HgAl2Te4 (I-4) by r²SCAN+rVV10 -> electrons per atom (filled shells, Hg 5d) 10, band centre from the valence band top (filled shells, Hg 5d) -6.65 eV, electrons per atom (filled shells, Al 3p) 1.8, electrons per atom (filled shells, Te 5s) 1.7, band centre from the valence band top (filled shells, Te 5s) -10.79 eV, electrons per atom (filled shells, Te 5p) 4.5
YCu9Sn2 (P4/mbm) by r²SCAN -> electrons per atom (filled shells, Y 4d) 2.3, band centre from the Fermi level (filled shells, Y 4d) -2.72 eV, electrons per atom (filled shells, Cu 3d) 9.8, band centre from the Fermi level (filled shells, Cu 3d) -3.13 eV, electrons per atom (filled shells, Sn 5s) 1.4, band centre from the Fermi level (filled shells, Sn 5s) -8.02 eV
NpCa2Tl3Se6 (C2/m, #12) by r²SCAN+rVV10 -> electrons per atom (filled shells, Se 4p) 4.7, band centre from the valence band top (filled shells, Se 4p) -2.13 eV
Pt3Ir2La8 (C2/m, #12) by r²SCAN -> electrons per atom (filled shells, Pt 5d) 8.9, band centre from the Fermi level (filled shells, Pt 5d) -3.82 eV
TiAg2Tl2S4 (P42/mcm, #132) by r²SCAN+rVV10 -> electrons per atom (filled shells, Tl 6s) 1.9, band centre from the valence band top (filled shells, Tl 6s) -4.75 eV, electrons per atom (filled shells, Tl 6p) 0.9, electrons per atom (filled shells, Ag 4d) 9.7, band centre from the valence band top (filled shells, Ag 4d) -3.87 eV, electrons per atom (filled shells, Ti 3d) 2.8
AgRb3F7 (P4/mbm, #127) by r²SCAN -> electrons per atom (filled shells, Rb 4p) 6.0, band centre from the valence band top (filled shells, Rb 4p) -8.02 eV, electrons per atom (filled shells, Ag 4d) 8.6, band centre from the valence band top (filled shells, Ag 4d) -5.50 eV, electrons per atom (filled shells, F 2p) 5.6, band centre from the valence band top (filled shells, F 2p) -2.68 eV
SnZr3O8 (I-42m, #121) by r²SCAN -> electrons per atom (filled shells, Zr 4d) 1.7, band centre from the valence band top (filled shells, Zr 4d) -2.97 eV, electrons per atom (filled shells, Sn 5s) 0.6, band centre from the valence band top (filled shells, Sn 5s) -5.96 eV, electrons per atom (filled shells, Sn 5p) 0.9, band centre from the valence band top (filled shells, Sn 5p) -3.69 eV
In5Rh2Hf4 (P2/m, #10) by r²SCAN -> electrons per atom (filled shells, In 5p) 2.2, band centre from the Fermi level (filled shells, In 5p) -3.10 eV
Rh3CrSr8O16 (I-42m, #121) by r²SCAN -> electrons per atom (filled shells, Cr 3d) 4.0, band centre from the Fermi level (filled shells, Cr 3d) -3.29 eV, electrons per atom (filled shells, Rh 4d) 6.9, band centre from the Fermi level (filled shells, Rh 4d) -3.68 eV, electrons per atom (filled shells, O 2p) 5.1, band centre from the Fermi level (filled shells, O 2p) -3.02 eV
NbRbH2Cl8 (P-1, #2) by r²SCAN+rVV10 -> electrons per atom (filled shells, Rb 4p) 6.0, band centre from the valence band top (filled shells, Rb 4p) -8.58 eV, electrons per atom (filled shells, Nb 4d) 3.4, electrons per atom (filled shells, H 1s) 0.4, band centre from the valence band top (filled shells, H 1s) -4.90 eV, electrons per atom (filled shells, Cl 3p) 5.4
KCrS2 (R-3m) by r²SCAN -> electrons per atom (filled shells, K 3p) 6.0, band centre from the valence band top (filled shells, K 3p) -13.82 eV, electrons per atom (filled shells, Cr 3d) 4.6, band centre from the valence band top (filled shells, Cr 3d) -1.81 eV, electrons per atom (filled shells, S 3p) 4.9, band centre from the valence band top (filled shells, S 3p) -2.40 eV
InCuMgLa (F-43m, #216) by r²SCAN -> electrons per atom (filled shells, In 5s) 1.3, band centre from the Fermi level (filled shells, In 5s) -5.64 eV, electrons per atom (filled shells, In 5p) 2.5, band centre from the Fermi level (filled shells, In 5p) -1.96 eV
SnLa2Se (Cmcm, #63) by r²SCAN+rVV10 -> electrons per atom (filled shells, La 5d) 2.2, band centre from the Fermi level (filled shells, La 5d) -2.46 eV, electrons per atom (filled shells, La 4f) 0.1, band centre from the Fermi level (filled shells, La 4f) -2.09 eV, electrons per atom (filled shells, Sn 5s) 1.3, band centre from the Fermi level (filled shells, Sn 5s) -7.35 eV
CeCo2Al8 (Pbam) by r²SCAN -> electrons per atom (filled shells, Al 3p) 2.1, band centre from the Fermi level (filled shells, Al 3p) -3.95 eV
Zr5AlSn2 (I4/mcm) by r²SCAN -> electrons per atom (filled shells, Sn 5p) 3.1, band centre from the Fermi level (filled shells, Sn 5p) -2.51 eV
VPuF6 (C2/m, #12) by r²SCAN+U -> electrons per atom (filled shells, F 2p) 5.5, band centre from the valence band top (filled shells, F 2p) -5.38 eV
Sn3Pd5Ba (Cmcm, #63) by r²SCAN -> electrons per atom (filled shells, Ba 5p) 6.0, band centre from the Fermi level (filled shells, Ba 5p) -13.84 eV, electrons per atom (filled shells, Pd 4d) 9.4, band centre from the Fermi level (filled shells, Pd 4d) -3.06 eV, electrons per atom (filled shells, Sn 5s) 1.5, band centre from the Fermi level (filled shells, Sn 5s) -7.67 eV
VO(HPO4)·2H2O (P21/c, #14) by r²SCAN+U+rVV10 -> electrons per atom (filled shells, O 2p) 5.0, band centre from the valence band top (filled shells, O 2p) -4.39 eV
CuPt2Ni3 (C2/m, #12) by r²SCAN -> electrons per atom (filled shells, Ni 3d) 8.8, band centre from the Fermi level (filled shells, Ni 3d) -2.16 eV, electrons per atom (filled shells, Pt 5d) 9.1, band centre from the Fermi level (filled shells, Pt 5d) -3.72 eV, electrons per atom (filled shells, Cu 3d) 9.7, band centre from the Fermi level (filled shells, Cu 3d) -2.75 eV
Lu6Cu23 (Fm-3m) by r²SCAN -> electrons per atom (filled shells, Lu 5d) 2.4, band centre from the Fermi level (filled shells, Lu 5d) -2.58 eV, electrons per atom (filled shells, Lu 4f) 14, band centre from the Fermi level (filled shells, Lu 4f) -4.96 eV, electrons per atom (filled shells, Cu 3d) 9.7, band centre from the Fermi level (filled shells, Cu 3d) -3.26 eV
LaCuSn (F-43m) by r²SCAN -> electrons per atom (filled shells, La 5d) 2.3, band centre from the Fermi level (filled shells, La 5d) -2.09 eV, electrons per atom (filled shells, La 4f) 0.2, band centre from the Fermi level (filled shells, La 4f) -1.72 eV, electrons per atom (filled shells, Cu 3d) 9.7, band centre from the Fermi level (filled shells, Cu 3d) -3.10 eV
SnGa2V9 (Pmmm, #47) by r²SCAN -> electrons per atom (filled shells, Sn 5s) 1.3, band centre from the Fermi level (filled shells, Sn 5s) -8.73 eV, electrons per atom (filled shells, Sn 5p) 3.2, band centre from the Fermi level (filled shells, Sn 5p) -3.51 eV
ZnTa (P4/mmm, #123) by r²SCAN -> electrons per atom (filled shells, Ta 5d) 4.4, band centre from the Fermi level (filled shells, Ta 5d) -1.91 eV, electrons per atom (filled shells, Zn 3d) 9.9, band centre from the Fermi level (filled shells, Zn 3d) -7.21 eV
AuSc4C2Sb (P-6m2, #187) by r²SCAN -> electrons per atom (filled shells, Sc 3d) 1.8, electrons per atom (filled shells, Au 5d) 9.7, band centre from the Fermi level (filled shells, Au 5d) -5.02 eV, electrons per atom (filled shells, C 2p) 3.5, band centre from the Fermi level (filled shells, C 2p) -2.25 eV, electrons per atom (filled shells, Sb 5s) 1.7
Nb6SI9 (P-1, #2) by r²SCAN+rVV10 -> electrons per atom (filled shells, Nb 4d) 4.3, band centre from the valence band top (filled shells, Nb 4d) -1.99 eV, electrons per atom (filled shells, S 3p) 4.3, band centre from the valence band top (filled shells, S 3p) -5.61 eV, electrons per atom (filled shells, I 5p) 5.2, band centre from the valence band top (filled shells, I 5p) -3.29 eV
SrFeSi (P4/nmm) by r²SCAN+rVV10 -> electrons per atom (filled shells, Fe 3d) 6.8, band centre from the Fermi level (filled shells, Fe 3d) -2.71 eV, electrons per atom (filled shells, Si 3p) 3.6, band centre from the Fermi level (filled shells, Si 3p) -2.65 eV
Th2BeBaN4 (Cmcm, #63) by r²SCAN -> electrons per atom (filled shells, Ba 5p) 5.9, band centre from the valence band top (filled shells, Ba 5p) -12.19 eV, electrons per atom (filled shells, Th 6d) 1.8, band centre from the valence band top (filled shells, Th 6d) -2.33 eV, electrons per atom (filled shells, Th 5f) 0.7, band centre from the valence band top (filled shells, Th 5f) -1.30 eV
NpMgRb2S4 (P2/m, #10) by r²SCAN+rVV10 -> electrons per atom (filled shells, Rb 4p) 6.0, band centre from the valence band top (filled shells, Rb 4p) -10.74 eV, electrons per atom (filled shells, Np 6d) 2.3, electrons per atom (filled shells, Np 5f) 3.9, band centre from the valence band top (filled shells, Np 5f) -0.66 eV, electrons per atom (filled shells, S 3p) 4.9
Cs2Cr4O13 (P21/c) by r²SCAN -> electrons per atom (filled shells, Cs 5p) 6.0, band centre from the valence band top (filled shells, Cs 5p) -5.44 eV, electrons per atom (filled shells, Cr 3d) 3.9, band centre from the valence band top (filled shells, Cr 3d) -3.80 eV, electrons per atom (filled shells, O 2p) 4.6, band centre from the valence band top (filled shells, O 2p) -2.36 eV
BaZn2As2O8 (R-3, #148) by r²SCAN -> electrons per atom (filled shells, As 4p) 1.2, band centre from the valence band top (filled shells, As 4p) -4.62 eV, electrons per atom (filled shells, O 2p) 5.1, band centre from the valence band top (filled shells, O 2p) -2.45 eV
DyH2I (R-3m, #166) by r²SCAN+rVV10 -> electrons per atom (filled shells, Dy 5d) 2.0, band centre from the valence band top (filled shells, Dy 5d) -3.47 eV, electrons per atom (filled shells, H 1s) 1.2, band centre from the valence band top (filled shells, H 1s) -3.86 eV, electrons per atom (filled shells, I 5p) 5.2, band centre from the valence band top (filled shells, I 5p) -2.83 eV
C28H26N2O4Ti (C2, #5) by r²SCAN+rVV10 -> electrons per atom (filled shells, C 2p) 2.8, band centre from the valence band top (filled shells, C 2p) -5.01 eV, electrons per atom (filled shells, O 2p) 4.4, band centre from the valence band top (filled shells, O 2p) -4.80 eV